{"formula": "ordered Zr₀.₆Ti₀.₄N", "sg": "C2/m", "case": "Hf_Zr (site 1 of 2), 1/15 substitution", "xc": "r2SCAN", "lattice constant a [Å]": 5.467, "lattice constant b [Å]": 15.73, "lattice constant c [Å]": 3.145, "mean distance from the doped site to its 6 nearest neighbours [Å]": 2.221, "change in volume per atom [%]": -0.164}